- Hf2ZrS4Se2 [P3m1], neutral Hf interstitial, 36-atom cell, from the pure elements: LDA (remark: doubtful: it includes the strain energy of another functional's geometry) E_f -2.1 eV
- rhombohedral H5 K1 Rb4 [R-3m, rhombohedral], Ca_Rb (site 2 of 2), 1 out of 12: AM05 (remark: doubtful: it includes the strain energy of another functional's geometry) substitutional energy 0.2 eV
- trigonal Au2 Mg1 Sr1 Zn2 [P-3m1, trigonal]: rMS-RPBEl DOS within ~0.2 eV of E_F 0.395 states/eV per atom
- SrAgCrSe3 [P21/m]: PBEsol Voigt–Reuss–Hill shear modulus 27.41 GPa, E_Hill 70.80 GPa, maximum local spin moment 2.910 μ_B, Poisson's ratio (Hill) 0.291
- monoclinic Mo2 Re1 S5 Te1 [Cm, monoclinic]: HISS DOS within ~0.4 eV of E_F 0.219 states/eV per atom
- MgCd5SeTe5 [Pm]: HSE06 calculated maximum bandgap in the neighbourhood of the Fermi energy 1.570 eV, calculated occupied-unoccupied gap 1.570 eV
- AgSnSb [F-43m], neutral Sb vacancy, 24-atom cell, from the pure elements: WC E_f 1.0 eV
- ScZrS [P4/nmm], In substituting for Sc, 1 in 8: r2SCAN+SOC substitutional energy 2.3 eV